{"formula": "amorphous gallium-zinc oxide (5:1 Ga:Zn)", "case": "Ga atom (neighbours O at 1.90, 1.91, 1.91, 1.97 and 2.01 Å; nearest metal Ga at 2.84 Å; 5.17 Å from the defect) at an O vacancy (charge +1; the missing O was bonded to 3 Ga; nearest metals Ga at 1.9 Å, Ga at 2.1 Å, Ga at 2.4 Å, Ga at 2.4 Å and Ga at 3.2 Å)", "xc": "HSE06 on r2SCAN geometries", "remark": "not checked against measurements; a learned potential made the glass; this method's Ga and In couplings were 30 to 70% too small in two measured radicals; the isotropic part lacks core polarization; this form is never the stable one in HSE06", "⁶⁹Ga Fermi-contact hyperfine constant [MHz]": 32.7, "smallest-magnitude principal value of the ⁶⁹Ga hyperfine tensor [MHz]": 30.1, "⁶⁹Ga hyperfine coupling Ayy (intermediate-magnitude principal value) [MHz]": 30.6, "principal value of A(⁶⁹Ga) with the largest magnitude [MHz]": 37.5}
{"formula": "amorphous phase of In-Ga-Zn-O with 3:1:2 cation stoichiometry", "case": "Ga atom (with a share of the trapped electrons; neighbours O at 1.85, 1.88 and 1.90 Å; nearest metal In at 2.55 Å; 1.7 Å from the defect) at an O vacancy (charge 0; the missing O was bonded to 1 In, 1 Ga and 2 Zn; nearest metals Ga at 1.7 Å, In at 1.9 Å, Zn at 2.4 Å, Zn at 2.9 Å and Zn at 2.9 Å)", "xc": "HSE06 ΔSCF on r2SCAN geometries", "remark": "not checked against measurements; a learned potential made the glass; includes a lasting rearrangement of the glass", "ΔBE(Ga 2p) relative to the Ga mean in the defect-free film [eV]": -0.18}